MgAl2O4 spinel in Fd-3m, interstitial Ag
functional: r²SCAN
remark: the spin is unsure; a lower state may be missing
number of singly occupied orbitals in the +4 charge state: 1
number of singly occupied orbitals in the +3 charge state: 2
number of singly occupied orbitals in the +2 charge state: 1
number of singly occupied orbitals in the +1 charge state: 0.0
number of singly occupied orbitals in the -1 charge state: 0.0
local magnetic moment on the Ag atom in charge state +4, within its PAW sphere: 0.33 μ_B

MgZnSe2 in P-4m2, Hf on Zn's site, an ordered alloy
functional: r2SCAN+rVV10
remark: the spin is unsure
number of singly occupied orbitals in the +2 charge state: 0.0
number of singly occupied orbitals in the +1 charge state: 1
number of singly occupied orbitals in the 0 charge state: 0.0
local magnetic moment on the Hf atom in charge state +1, within its PAW sphere: 0.57 μ_B

ordered Ga₀.₂₅Al₀.₇₅P in P4̄3m, Zn on the Ga site, alloy with an ordered atomic arrangement
functional: r²SCAN
number of singly occupied orbitals in the 0 charge state: 1
number of singly occupied orbitals in the -1 charge state: 0.0

zincblende zinc monosulfide, interstitial K
functional: r²SCAN
remark: a lower state may be missing
number of singly occupied orbitals in the +1 charge state: 0.0
number of singly occupied orbitals in the 0 charge state: 1

ordered In₀.₂₅Al₀.₇₅As in P4̄3m, vanadium on the In site, alloy with an ordered atomic arrangement
functional: r²SCAN
number of singly occupied orbitals in the +1 charge state: 1
number of singly occupied orbitals in the 0 charge state: 2
number of singly occupied orbitals in the -1 charge state: 3
local magnetic moment on the V atom in charge state +1, within its PAW sphere: 1.29 μ_B
local magnetic moment on the V atom in charge state 0, within its PAW sphere: 1.97 μ_B
local magnetic moment on the V atom in charge state -1, within its PAW sphere: 2.43 μ_B

rhombohedral barium metatitanate, interstitial Zn
functional: r²SCAN
remark: a lower state may be missing
number of singly occupied orbitals in the +2 charge state: 0.0
number of singly occupied orbitals in the +1 charge state: 1